Computed values

* KNiSnS₃ (P2₁/m): r2SCAN meta-GGA magnetic moment per atom 0.00 μB per atom